{"formula": "rhombohedral KIO3", "sg": "R3m", "case": "started as R3", "xc": "DFT-PBE", "relative energy E_rel (reference: P1 structure) [meV atom⁻¹]": 5.62}
{"formula": "beta-quartz SiO2", "xc": "non-SCC DFTB (tight binding)", "relative energy E_rel (reference: P1 structure) [meV atom⁻¹]": -23.20}